Crystal, Symmetry, Case, Theory, Remark, Result
rhombohedral InSbTe2(10-10) slab, No. 166, thickness t = 7.7 Å, SCAN+rVV10, doubtful: it includes the strain energy of another functional's geometry, E_surf 0.39 J m⁻²
tetragonal SrTiN2(1 0 0) slab, No. 129, thickness t = 5.8 Å, r²SCAN, -, valence band maximum below the vacuum level 3.37 eV